Simulation summary

At the PBEsol on rescaled r2SCAN geometries level, the Ti_Ru-H_i pair in Ru (P6₃/mmc, #194) (96 atoms in the defect-free supercell) (remark: not checked against measurements; only an order of magnitude, with no vibrational entropy) shows a log10 of the equilibrium pairing constant (the pairs' concentration over the product of the lone atoms', all per host atom, in dilute solution at 100 °C) of 3.0 and a log10 of the equilibrium pairing constant (the pairs' concentration over the product of the lone atoms', all per host atom, in dilute solution at 400 °C) of 2.1.